melt-quenched amorphous InGaZnO4 (quench rate 3 K/ps), O atom (neighbours Ga at 1.86 Å (which has 4 O), Zn at 1.98 Å (5 O), Ga at 2.09 Å (6 O), In at 2.39 Å (3 O); 3.49 Å from the defect) at an O vacancy (charge 0; the missing O was bonded to 1 In, 1 Ga and 2 Zn; nearest metals In at 1.5 Å, Ga at 1.8 Å, Zn at 2.2 Å, Zn at 2.7 Å and Ga at 3.5 Å) | HSE06 on r2SCAN geometries (remark: such values missed their lab check; a learned potential made the glass; includes a lasting rearrangement of the glass) | electric quadrupole coupling constant C_Q of the O-17 nucleus: 3.07 MHz | asymmetry parameter of the nuclear quadrupole interaction: 0.85